Computed values

The complex formed by a Be substitutional on Ga and a Si substitutional on Ga in beta-gallium(III) oxide (charge 0, at a 4-fold site of Ga, C1 symmetry, atom: the defect's Be, with 4 O as neighbours) was studied in DFT (r2SCAN), where its on-site force constant (stiffest axis, with all other atoms held) equals 13.4 eV/Å², its on-site force constant (middle axis, with all other atoms held) equals 10.8 eV/Å² and its on-site force constant (softest axis, with all other atoms held) equals 7.85 eV/Å².
The complex formed by a Fe substitutional on Ga and Li in an interstitial position in wurtzite gallium(III) nitride [P63mc, hexagonal] (charge 0, Cs symmetry, atom: the defect's Li, with 3 N, 5 Ga and 1 Fe as neighbours) was studied in DFT (r2SCAN), where its on-site force constant (stiffest axis, with all other atoms held) equals 11.9 eV/Å², its on-site force constant (middle axis, with all other atoms held) equals 7.41 eV/Å² and its on-site force constant (softest axis, with all other atoms held) equals 5.44 eV/Å².